First-principles data

According to HSE, an aluminum atom occupying a hafnium lattice site paired with a tantalum atom occupying a hafnium lattice site (AlHf–TaHf) in hafnium zirconium oxide (HfZrO4) (Pc) (chemically ordered alloy, most stable configuration at every charge state) (remark: not checked against measurements) has a lowest eigenvalue of the elastic dipole tensor in charge state 0 (positive for lattice expansion) of -13.9 eV, a second-largest principal component of the elastic dipole tensor for charge state 0 (positive if the defect expands the lattice) of -11.4 eV and a highest principal component of the elastic dipole tensor, P_max (charge state 0, positive for expansion of the host) of -0.8 eV.
At the LAK on r2SCAN geometries level, a Ga atom (bonded to 4 O; to 5 O without the defect; 3.45 Å from the defect) at an O vacancy (charge +2; the missing O was bonded to 1 In, 1 Ga and 1 Zn; nearest metals Ga at 2.0 Å, Zn at 2.3 Å, In at 2.8 Å, Ga at 3.1 Å and Zn at 3.1 Å) in amorphous 1:4:1 indium-gallium-zinc oxide (remark: such values missed their lab check; a learned potential made the glass; includes a lasting rearrangement of the glass) shows a ⁷¹Ga quadrupole coupling C_Q (eQV_zz/h) of 20.6 MHz.
According to r²SCAN, Si on Ga's site at the As core of the perfect 60° dislocation in gallium arsenide (GaAs) (F-43m) (Burgers vector 1/2⟨110⟩, line along ⟨110⟩, glide plane (111), core structure: glide set, with a 5/7 ring and a single period, one defect per 16.0 Å of line) has a nearest-neighbour distance of Si in the bulk, charge state +1 of 2.40 Å and a net charge on the silicon atom from Löwdin population analysis, for the bulk defect with total charge +1 of 0.38 e.
At the r²SCAN level, an H on metal at an O vacancy holding one H (charge -1; with two electrons trapped on metals) in amorphous In-Zn oxide (In:Zn = 1:2) (remark: such values missed their lab check, which had only other elements; a learned potential made the glass; most sites may ionize in a larger cell; some sites include a lasting rearrangement of the glass; most sites are probably less stable than at charge +1) shows a ²H nuclear quadrupole coupling constant C_Q (mean absolute value, 24 sites) of 0.052 MHz, a smallest absolute ²H quadrupole coupling constant C_Q among 24 sites of 0.029 MHz, an unsigned quadrupolar coupling C_Q of the ²H nucleus, greatest value among 24 sites of 0.084 MHz, a ²H NQCC (C_Q) magnitude scatter (1σ, N = 24 sites) of 0.013 MHz, a ²H quadrupole coupling constant magnitude C_Q averaged over the 3 sites where the ²H bonds to 2 In and 1 Zn of 0.040 MHz and a ²H quadrupole coupling constant magnitude C_Q averaged over the 7 sites where the ²H bonds to 1 In and 1 Zn of 0.049 MHz.
According to r²SCAN, an O atom (bonded to 2 In, 1 Ga and 1 Zn; 1.82 Å from the defect) at interstitial H (charge +1; as a hydroxyl; nearest metals Ga at 2.5 Å, Zn at 2.6 Å, Zn at 2.8 Å, In at 2.9 Å and In at 2.9 Å) in amorphous 2:3:1 indium-gallium-zinc oxide (remark: such values missed their lab check; a learned potential made the glass) has a C_Q(¹⁷O) of -1.82 MHz and an asymmetry parameter of the nuclear quadrupole interaction of 0.66.
At the LDA level, monolayer SnGeSeTe adopting the SnS structure, with Ge and Te located above Sn and Se (coherent switching, fixed cell) (remark: not checked against measurements) shows an E_barrier (polarization switching) of 1.56 meV per 4-atom cell.
At the r2SCAN+rVV10 level, Al0.75Sc0.25N:Ca,Si (2.08 and 2.08 cat%, respectively), layered hexagonal structure with the layers fixed flat (relaxed lattice parameters and positions (zero stress), one Al34Sc12SiCaN48 SQS, no configurational averaging) shows an average effective coordination number of Al of 4.6, a mean bond length around Al of 1.972 Å, an average effective coordination number of Sc of 4.8, a mean bond length around Sc of 2.103 Å, an average effective coordination number of Ca of 4.9 and a mean bond length around Ca of 2.217 Å.
At the r2SCAN on r2SCAN+rVV10 geometries level, an O atom (in C12H29O4Zr; bonded to C and Zr; one of 3 alike) of reacted Zr(OiPr)4 (turned into C12H29O4Zr (with H from the slab, on O)) on (101)-oriented α-cristobalite SiO2 with a single-silanol surface concentration of 4.9 × 10¹⁴ cm⁻² (θ = 0.61 nm⁻²) (remark: other products may be lower) shows a Bader atomic charge q(O) in the electronic ground state of -1.24 e, a Bader charge on O in the core-hole state, including the charge of the hole of -0.73 e, an adsorbate Bader electron gain in the core-hole state (overstates charge transfer) of 0.12 and a difference between the highest and lowest initial-state O 1s shifts of like atoms of 0.33 eV.